{"formula": "CNORb", "sg": "R3m, no. 160", "xc": "WC", "volume per atom [Å³/atom]": 23}
{"formula": "AlCu3S4", "sg": "I-42m, no. 121", "case": "+0.75% uniaxial strain along [001]", "xc": "HISS", "volume per atom [Å³/atom]": 18}